* La5CuZn4 [P4/mmm]: DFT (r2SCAN) number of electrons in occupied 3d states per Zn atom 9.9, occupied Zn 3d band center relative to the Fermi level -7.19 eV
* Au1 Ba3 Ga1 [Fmmm]: DFT (r2SCAN) real part of the dielectric function at 633 nm -1.1, imaginary relative permittivity (2nk) at 633 nm 11
* Mg1 Sb2 Sr2 [Cmc21]: r2SCAN+rVV10 me* (DOS) 0.43 m₀, conduction band effective density of states Nc at 300 K 7e+18 per cm³, gap to the next-higher conduction band 0.96 eV, hole effective mass mh* 0.70 m₀, valence band DOS mass 1.2 m₀, VB effective density of states at 300 K 3.2e+19 per cm³
* Cu1 F6 La1 [R-3m]: DFT (r2SCAN) energy separation to the next valence band of the same spin 0.00 eV
* Al1 Co1 Si1 [F-43m]: DFT (r2SCAN) C_abs/V of a small sphere in water (400–700 nm) 27 μm²/μm³, C_abs/V of a small sphere in water (700–1350 nm) 5.3 μm²/μm³
* Cu2 In1 Tb2 [P4/mbm]: DFT (r2SCAN) Cu-site Vzz 4.93 ×10²¹ V/m², EFG asymmetry parameter η at the Cu site 0.60, magnitude of the Cu quadrupole coupling constant 26.2 MHz, highest Cu NQR frequency 13.9 MHz, In-site Vzz 9.89 ×10²¹ V/m², EFG asymmetry parameter η at the In site 0.00
* TiCo2Al3 [P4/mmm]: DFT (r2SCAN) C_abs/V of a small sphere in water (400–700 nm) 17 μm²/μm³, C_abs/V of a small sphere in water (700–1350 nm) 6.4 μm²/μm³
* F3 Fe1 K1 [Cmmm]: r2SCAN+U ∂Eg/∂p 16.1 meV/GPa, calculated derivative of the band gap with respect to ln V -1.25 eV, calculated rate of change of the minimum vertical gap with the natural logarithm of volume -1.19 eV, d ln M/d ln V 0.07, bulk modulus (K) 77.6 GPa
* Sn1 Ti1 Zr2 [P4/mmm]: DFT (r2SCAN) d ln M/d ln V 2.10, bulk modulus (K) 98.6 GPa
* Mn1 O6 Ra2 Zr1 [Fm-3m]: r2SCAN+U energy separation to the next valence band of the same spin 0.00 eV
* TaVO4 [I41md]: hybrid DFT (HSE06) magnitude of the largest V magnetic moment within atomic spheres 1.54 μ_B
* Mo8 Nb2 W1 [C2/m]: DFT (r2SCAN) Bader volume averaged over Nb sites 15.0 Å^3, Bader volume averaged over W sites 16.9 Å^3, Bader volume averaged over Mo sites 16.2 Å^3